First-principles data

compound; symmetry; functional; result
C4H7BrINS2; Cc; r2SCAN+rVV10; "DOS effective mass md* of the conduction band 7.0 m_0; conduction band effective density of states Nc at 300 K 4.7e+20 per cm³; gap to the next-higher conduction band 0.00 eV; valence-band hole effective mass 3.2 m_0; hole DOS mass mdh 3.7 m_0; effective density of states at the valence band edge at 300 K 1.8e+20 per cm³"
CsBe2MoF8; R-3; r2SCAN+U; "opposite-spin valence band edge below the VBM 2.01 eV; fully spin-polarised energy range at the bottom of the conduction band 0.14 eV"